DFT results

tetragonal Ti5TaIr2 in P-4m2, Ir-site Ru, 1 in 8 / DFT-HSE06 / density of states within about 0.4 eV of the Fermi level: 0.749 states/eV per atom
trigonal Ge2Si5C5 in P3m1 / rMS-RPBEl / density of states within about 0.4 eV of the Fermi level: 0.102 states/eV per atom
Zr2InN in P63/mmc, P substituting for N, 25% P / LDA+SOC / density of states within about 0.4 eV of the Fermi level: 0.447 states/eV per atom
orthorhombic ScNi4Ga in Cmmm / HISS / density of states within about 0.4 eV of the Fermi level: 0.380 states/eV per atom